r²SCAN gives Cd on Si's site in β-Si3N4 (space group P63/m) (charge -2) a 4-atom average of the N net atomic charge (Bader) at 2.1 Å from the defect center of -2.16 e, a 3-atom average of the Si net atomic charge (Bader) at 3.0 Å from the defect center of 3.09 e, a Bader atomic charge at a single N site (distance to defect centre: 3.0 Å) of -2.31 e, a 2-atom average of the Si net atomic charge (Bader) at 3.1 Å from the defect center of 3.09 e, a 3-atom average of the Si net atomic charge (Bader) at 3.2 Å from the defect center of 3.09 e and a Bader atomic charge at a single N site (distance to defect centre: 3.2 Å) of -2.32 e.